First-principles data

- amorphous InGaZnO4 (cooled at 270 K/ps), Zn atom (bonded to 5 O; 2.84 Å from the defect) at interstitial H (charge -1; as H on metal; nearest metals Ga at 1.6 Å, Zn at 2.5 Å, Zn at 2.8 Å, Ga at 3.1 Å and Ga at 3.2 Å): HSE06 on r2SCAN geometries (remark: such values missed their lab check; a learned potential made the glass; usually not the lowest form at this charge) QCC C_Q for Zn-67 -24.8 MHz